Simulation summary

Sr2CaAu(100) surface (Pnma, No. 62), 11.9 Å film
functional: r2SCAN+D3(BJ)
density of electronic states g(E) within roughly 0.2 eV on either side of the Fermi level: 0.854 states/eV per atom

Cu5Zn2Al, (100) slab, about 7 Å thick ({110} on the underlying tetragonal axes), with Sn for the outermost Al
functional: hybrid DFT (HSE06)
remark: doubtful
density of electronic states g(E) within roughly 0.2 eV on either side of the Fermi level: 0.266 states/eV per atom

Y5Pd4In(101) surface (P4/mmm, No. 123), 6.9 Å film
functional: rev-vdW-DF2
density of electronic states g(E) within roughly 0.2 eV on either side of the Fermi level: 0.713 states/eV per atom

Cu4Al3 (R3m), (11-20) surface, 5.4 Å film
functional: BLYP
density of electronic states g(E) within roughly 0.2 eV on either side of the Fermi level: 0.413 states/eV per atom

Co2AlSi, (110) slab, about 8 Å thick (on the ordered crystal's own axes), with In for the outermost Al
functional: hybrid DFT (HSE06)
density of electronic states g(E) within roughly 0.2 eV on either side of the Fermi level: 0.283 states/eV per atom
largest atomic spin magnetic moment: 1.135 μ_B

IrSn2, (311) film, about 8 Å thick
functional: hybrid DFT (HSE06)
density of electronic states g(E) within roughly 0.2 eV on either side of the Fermi level: 0.589 states/eV per atom

Fe2NiGa inverse Heusler alloy(110) surface, 4.0 Å film
functional: DFT (r2SCAN)
remark: doubtful
density of electronic states g(E) within roughly 0.2 eV on either side of the Fermi level: 0.699 states/eV per atom
spin polarization near the Fermi level: -51.55 %

W2IrRh(100) surface (I4/mmm, No. 139), 5.8 Å film
functional: hybrid DFT (HSE06)
density of electronic states g(E) within roughly 0.2 eV on either side of the Fermi level: 0.698 states/eV per atom

CoPt2(001) surface (I41/amd, No. 141), 5.7 Å film
functional: hybrid DFT (HSE06)
density of electronic states g(E) within roughly 0.2 eV on either side of the Fermi level: 0.584 states/eV per atom
spin polarization near the Fermi level: -29.01 %
largest atomic spin magnetic moment: 2.632 μ_B

Ag2In3(100) surface (P4/mbm, No. 127), 7.5 Å film
functional: DFT (PBEsol)
remark: doubtful
density of electronic states g(E) within roughly 0.2 eV on either side of the Fermi level: 0.413 states/eV per atom

CrIr(110) surface (P4/mmm, No. 123), 9.3 Å film
functional: DFT (PBEsol)
remark: doubtful: the cells may be in different spin or electronic states, so their differences needn't come from the stated change
density of electronic states g(E) within roughly 0.2 eV on either side of the Fermi level: 1.226 states/eV per atom

Cu2SiTe3(100) surface (Imm2, No. 44), 6.3 Å film
functional: DFT (r2SCAN)
density of electronic states g(E) within roughly 0.2 eV on either side of the Fermi level: 0.826 states/eV per atom

PdCu5Zn6(010) surface (Cmmm, No. 65), 5.7 Å film
functional: DFT (PBEsol)
density of electronic states g(E) within roughly 0.2 eV on either side of the Fermi level: 0.343 states/eV per atom

indium(III) telluride (In2Te3) (R-3c, No. 167), (0001) face, 13.3 Å film
functional: DFT-LDA
density of electronic states g(E) within roughly 0.2 eV on either side of the Fermi level: 0.430 states/eV per atom

YRuSn3(100) surface (I4mm, No. 107), 7.0 Å film
functional: hybrid DFT (HSE06)
remark: doubtful: the cell's symmetry or starting geometry may have kept it from a lower structure
density of electronic states g(E) within roughly 0.2 eV on either side of the Fermi level: 0.481 states/eV per atom

Mg4La2PtPd(010) surface (Amm2, No. 38), 8.5 Å film
functional: DFT (PBEsol)
density of electronic states g(E) within roughly 0.2 eV on either side of the Fermi level: 0.776 states/eV per atom

FeIrGa (P-62m, No. 189)
functional: DFT (PBEsol)
density of electronic states g(E) within roughly 0.2 eV on either side of the Fermi level: 0.583 states/eV per atom
spin polarization near the Fermi level: -21.00 %
modulus of rigidity (Hill average): 67.81 GPa
aggregate Young's modulus Y (VRH): 182.9 GPa
elastic stiffness c11: 337.4 GPa
elastic stiffness c12: 212.8 GPa

Pd3AuZn(001) surface (C2/c, No. 15), 4.5 Å film
functional: DFT (r2SCAN)
density of electronic states g(E) within roughly 0.2 eV on either side of the Fermi level: 0.457 states/eV per atom

Ca2PdAu(010) surface (P21/m, No. 11), 4.5 Å film
functional: DFT (PBEsol)
remark: doubtful
density of electronic states g(E) within roughly 0.2 eV on either side of the Fermi level: 0.543 states/eV per atom

Mg4Zn3(0001) surface (P63/m, No. 176), 4.6 Å film
functional: DFT (PBEsol)
remark: doubtful: the k-mesh, or the interpolation on it, may be too coarse
density of electronic states g(E) within roughly 0.2 eV on either side of the Fermi level: 0.282 states/eV per atom

PdNi2Sn4 (R-3m)
functional: hybrid DFT (HSE06)
density of electronic states g(E) within roughly 0.2 eV on either side of the Fermi level: 0.275 states/eV per atom

Au8Ag3Ga2(110) surface (Cmmm, No. 65), 13.9 Å film
functional: DFT (PBEsol)
density of electronic states g(E) within roughly 0.2 eV on either side of the Fermi level: 0.262 states/eV per atom

BaMgAu2Zn(100) surface (I-4m2, No. 119), 4.3 Å film
functional: DFT (PBEsol)
density of electronic states g(E) within roughly 0.2 eV on either side of the Fermi level: 0.442 states/eV per atom

ZnAl(110) surface (P4/mmm, No. 123), 7.9 Å film
functional: rev-vdW-DF2
remark: doubtful
density of electronic states g(E) within roughly 0.2 eV on either side of the Fermi level: 0.325 states/eV per atom

YCu4Zn2 (I4/mmm), (100) surface, 12.7 Å film
functional: DFT (r2SCAN)
density of electronic states g(E) within roughly 0.2 eV on either side of the Fermi level: 0.375 states/eV per atom

Y5InTe4, (001) slab, about 9 Å thick (on the ordered crystal's own axes), with Tl for the outermost In
functional: DFT (PBEsol)
density of electronic states g(E) within roughly 0.2 eV on either side of the Fermi level: 0.433 states/eV per atom

Fe5Ir (P4/mmm, No. 123)
functional: DFT (r2SCAN)
density of electronic states g(E) within roughly 0.2 eV on either side of the Fermi level: 0.491 states/eV per atom
spin polarization near the Fermi level: -37.69 %
largest atomic spin magnetic moment: 3.092 μ_B

CaScZnGa, (110) slab, about 7 Å thick, with La for the outermost Ca
functional: DFT-LDA
density of electronic states g(E) within roughly 0.2 eV on either side of the Fermi level: 0.890 states/eV per atom

Zr3O2, (10-11) film, about 12 Å thick, with Hf for the outermost Zr
functional: DFT (PBEsol)
density of electronic states g(E) within roughly 0.2 eV on either side of the Fermi level: 0.553 states/eV per atom

SrPd2Al(10-10) surface (R-3m, No. 166), 10.0 Å film
functional: hybrid DFT (HSE06)
remark: doubtful
density of electronic states g(E) within roughly 0.2 eV on either side of the Fermi level: 0.394 states/eV per atom

BaYPd2Ga2 (P-3m1, No. 164)
functional: HISS
density of electronic states g(E) within roughly 0.2 eV on either side of the Fermi level: 0.608 states/eV per atom

TiCoAs(010) surface (Pnma, No. 62), 5.5 Å film
functional: DFT (r2SCAN)
density of electronic states g(E) within roughly 0.2 eV on either side of the Fermi level: 1.079 states/eV per atom